Computed values

A Sb substitutional on Se in CuIn5S4Se4 (P-42m) (substitution level 1/8) was studied in DFT-HSE06 (remark: doubtful: it includes the strain energy of another functional's geometry), where its substitution energy E_sub equals 2.08 eV. Sb substituting for Sn (site 1 of 3) in Sn3PtS4Se4 (P3m1) (1 in 9) was studied in r²SCAN+rVV10, where its substitution energy E_sub equals 0.93 eV. Within DFT-PBEsol, In substituting for Mg in MgZnSn2As4 (I-4) (1 in 5) (remark: doubtful) is found to have a substitution energy E_sub of 0.94 eV. Within AM05, a Pb substitutional on Tl in Li2Tl (Cmcm) (substitution level 1/12) (remark: doubtful: it includes the strain energy of another functional's geometry) is found to have a substitution energy E_sub of -0.25 eV.